crystal, case, theory, remark, result
As in place of Si at the interface of Er3Si5(11-21) on Si(001), 1.69×10¹⁴ per cm², r2SCAN, a lone dopant may differ; an idealized interface; this method failed its lab check, "energy relative to the main interface site (in place of Si, in the interior of Si) 1.34 eV; energy relative to the main interface site (in place of Si, in the seventh atomic layer of Si) 1.24 eV; energy relative to the main interface site (in place of Si, in the third atomic layer of Si) 0.92 eV; energy relative to the main interface site (in place of Si, in the first atomic layer of Si) 0.29 eV; energy relative to the main interface site (in place of Si, in the first atomic layer of Er3Si5) 0.00 eV; energy relative to the main interface site (in place of Si, in the third atomic layer of Er3Si5) 0.04 eV"
Ge substituting for Si at the TaSi2(10-10)/Si(001) interface, 1.12 x 10^14 cm^-2, HSE06, the contact is strongly strained; an idealized interface; the same calculation in r2SCAN failed its lab check, "energy relative to the main interface site (in place of Si, in the interior of Si) 0.06 eV; energy relative to the main interface site (in place of Si, in the third atomic layer of Si) 0.04 eV; energy relative to the main interface site (in place of Si, in the second atomic layer of Si) 0.00 eV; energy relative to the main interface site (in place of Si, in the first atomic layer of Si) 0.04 eV; energy relative to the main interface site (in place of Si, in the interior of TaSi2) 0.60 eV"
P-for-Si substitution at the rough interface of SiO2 with (001)-oriented Si, 1.69 x 10^14 cm^-2, r2SCAN, another sort of site lies lower; a nearly equal site gives another shift; energies inside the oxide are probably several eV too high; an idealized interface; this method failed its lab check, "energy relative to the main interface site (in place of Si, in the interior of SiO2) 5.03 eV; energy relative to the main interface site (in place of O, in the interior of SiO2) 1.30 eV"
H as an interstitial at the interface of PtSi(110) on Si0.5Ge0.5(111), 1.25×10¹⁴ per cm², r2SCAN, another sort of site lies lower; an idealized interface; this method failed its lab check, "energy relative to the main interface site (as an interstitial, in the interior of Si0.5Ge0.5) 1.58 eV; energy relative to the main interface site (as an interstitial, in the interface) 0.00 eV; energy relative to the main interface site (in place of Pt, in the interior of PtSi) 1.15 eV; energy relative to the main interface site (as an interstitial, in the interior of PtSi) 1.50 eV; energy relative to the main interface site (in place of Si, in the interior of PtSi) 0.98 eV"
Pd in place of Ti at the interface of C49-TiSi2(131) on Si(111), 1.3×10¹⁴ per cm², HSE06, another sort of site lies lower; a nearly equal site gives another shift; an idealized interface; the same calculation in r2SCAN failed its lab check, "energy relative to the main interface site (in place of Si, in the first atomic layer of Si) -0.32 eV; energy relative to the main interface site (in place of Ti, in the first atomic layer of C49-TiSi2) -0.02 eV; energy relative to the main interface site (in place of Ti, in the interior of C49-TiSi2) 1.81 eV"
CoSi2(110) contact to Si(110) with nitrogen substituted for silicon at the interface, 1.59 x 10^14 cm^-2, r2SCAN, another sort of site lies lower; the contact is strongly strained; a lone dopant may differ; an idealized interface; this method failed its lab check, "energy relative to the main interface site (in place of Co, in the interface) -1.12 eV; energy relative to the main interface site (as an interstitial, in the interface) -1.18 eV; energy relative to the main interface site (in place of Si, in the interior of CoSi2) 2.82 eV; energy relative to the main interface site (in place of Co, in the interior of CoSi2) 0.50 eV"
Sn substituting for Ge at the interface between GeO2 and the Ge(001) substrate, 1.55 x 10^14 cm^-2, HSE06, energies inside the oxide are probably several eV too high; an idealized interface; this method failed its lab check, "energy relative to the main interface site (in place of Ge, in the interior of Ge) 0.07 eV; energy relative to the main interface site (in place of Ge, in the third atomic layer of Ge) 0.00 eV; energy relative to the main interface site (in place of Ge, in the second atomic layer of Ge) 0.12 eV; energy relative to the main interface site (in place of Ge, in the interior of GeO2) 0.76 eV"
As substituting for Si at the TiSi(101)/Si(001) interface, 1.69 x 10^14 cm^-2, r2SCAN, a nearly equal site gives another shift; an idealized interface; this method failed its lab check, "energy relative to the main interface site (in place of Si, in the interior of Si) 0.75 eV; energy relative to the main interface site (in place of Si, in the seventh atomic layer of Si) 0.67 eV; energy relative to the main interface site (in place of Si, in the third atomic layer of Si) 0.39 eV; energy relative to the main interface site (in place of Si, in the second atomic layer of Si) 0.00 eV; energy relative to the main interface site (in place of Si, in the first atomic layer of Si) 0.34 eV; energy relative to the main interface site (in place of Si, in the first atomic layer of TiSi) 0.10 eV"
NiSi2(001) contact to Si(001) with sulfur substituted for silicon at the interface, 1.69 x 10^14 cm^-2, r2SCAN, a lone dopant may differ; an idealized interface; this method failed its lab check, "energy relative to the main interface site (in place of Si, in the interior of Si) 0.61 eV; energy relative to the main interface site (in place of Si, in the seventh atomic layer of Si) 0.59 eV; energy relative to the main interface site (in place of Si, in the third atomic layer of Si) 0.19 eV; energy relative to the main interface site (in place of Si, in the interface) 0.17 eV; energy relative to the main interface site (in place of Si, in the first atomic layer of Si) 0.26 eV; energy relative to the main interface site (as an interstitial, in the interface) -0.03 eV"
interstitial O at the Sc3Si5(11-20)/Si(001) interface, 1.12 x 10^14 cm^-2, HSE06, another sort of site lies lower; this method puts another site lower; an idealized interface; the same calculation in r2SCAN failed its lab check, "energy relative to the main interface site (as an interstitial, in the interior of Si) 1.45 eV; energy relative to the main interface site (as an interstitial, in the interface) -0.06 eV; energy relative to the main interface site (as an interstitial, in the interior of Sc3Si5) 1.08 eV"
gallium substituted for germanium or silicon at the interface of Ge grown on Si(110), 1.59 x 10^14 cm^-2, HSE06, -, "energy relative to the main interface site (in place of Si, in the interior of Si) 0.52 eV; energy relative to the main interface site (in place of Ge, in the first atomic layer of Ge) 0.09 eV; energy relative to the main interface site (in place of Ge, in the second atomic layer of Ge) 0.00 eV; energy relative to the main interface site (in place of Ge, in the interior of Ge) -0.07 eV"
Er3Si5(0001)/Si(111) interface with Pt substituted for Er, 1.3 x 10^14 cm^-2, HSE06, another sort of site lies lower; an idealized interface; the same calculation in r2SCAN failed its lab check, "energy relative to the main interface site (in place of Er, in the first atomic layer of Er3Si5) 0.00 eV; energy relative to the main interface site (as an interstitial, in the interface) -2.25 eV; energy relative to the main interface site (in place of Er, in the interior of Er3Si5) -0.16 eV"